the Ti3Sn2Sb2 (001) surface (C2/m) (10.7 Å thick layer) was studied in GGA-PBE, where its work function equals 4.3 eV.

Within revPBE, the Sc2Pt (001) surface (Pnma) (16.5 Å thick layer) is found to have a work function of 2.9 eV.

the trigonal Te (0001) surface (P3_121) (11.9 Å thick layer) was studied in PBE+D3(BJ), where its work function equals 5.3 eV. In the lab, Te (P3121) shows a work function of 4.7 eV (contact potential).

A slab model of the (001) surface of CoFe (roughly 8 Å in thickness, a {110} face of the cubic parent, outermost iron substituted with ruthenium) was studied in DFT-LDA, where its work function equals 5.6 eV.

Within GGA-PBE, the D023 ZrAl3 (100) surface (8.0 Å thick layer) is found to have a work function of 4.2 eV. In experiments on ZrAl3 (phase not stated), the work function is 3.31 eV (1400 K, approximate).

Within r²SCAN, the MnP-type PdGe (010) surface (5.4 Å thick layer) is found to have a work function of 4.5 eV.

A sheet of MoReS4 (C2/m) (2 layers) was studied in r2SCAN+rVV10, where its work function equals 4.5 eV.

Within PBE+rVV10L, a free-standing 2D crystal of HgSiCSe (R3m) (2 ML) is found to have a work function of 4.1 eV.

the BaFe2S3 (110) surface (Cmcm) (13.2 Å thick layer) was studied in DFT-LDA (remark: doubtful), where its work function equals 3.3 eV.

the CoNi4 (001) surface (C2/m) (15.7 Å thick layer) was studied in r²SCAN, where its work function equals 4.6 eV.

Within GGA-PBEsol, the TiIrSi2 (010) surface (Pmc2_1) (9.3 Å thick layer) is found to have a work function of 4.8 eV.

Within GGA-PBE, a free-standing 2D crystal of TiSbSe2Te2 (Pm) (2 ML) is found to have a work function of 5.1 eV.

Germanium-site indium (next to 2 S and 1 Se) in a sheet of Ge2SSe (1 out of 16) was studied in DFT-LDA, where its work function equals 4.7 eV.

the ZrLiSiAs (100) surface (P4/nmm) (5.4 Å thick layer) was studied in GGA-PBEsol, where its work function equals 4.2 eV.

Within r²SCAN, the YPdGe (110) surface (F-43m) (9.1 Å thick layer) is found to have a work function of 3.2 eV.

Within DFT-LDA, the face-centered cubic Ru (111) surface (11.0 Å thick layer) is found to have a work function of 5.3 eV. As measured, Ru (hexagonal close packed, P63/mmc) has a work function of 4.71 eV.

Within WC, a free-standing 2D crystal of Pb3Si2C3 (P3m1) (2 ML) (remark: doubtful) is found to have a work function of 4.0 eV.

Within r2SCAN+SOC, the ThCu2Si2 (100) surface (P4/nmm) (8.2 Å thick layer) is found to have a work function of 4.1 eV.

Within r²SCAN, the BaCaGa4P4 (11-20) surface (P-3m1) (5.9 Å thick layer) is found to have a work function of 4.0 eV.

Within r²SCAN, the HfTiN2 (110) surface (P4/mmm) (8.7 Å thick layer) is found to have a work function of 2.1 eV.

Within WC, the C11b Zr2Pd (100) surface (6.6 Å thick layer) is found to have a work function of 3.5 eV.

Within r2SCAN+D3(BJ), the Ca2CuO3 (001) surface (Immm) (12.0 Å thick layer) is found to have a work function of 2.7 eV.

Within rSCAN, the Pt2GeSi (010) surface (Pmn2_1) (11.6 Å thick layer) is found to have a work function of 4.9 eV.

Within DFT-LDA, the ZrTiGe2Si2 (110) surface (F222) (4.3 Å thick layer) is found to have a work function of 4.5 eV.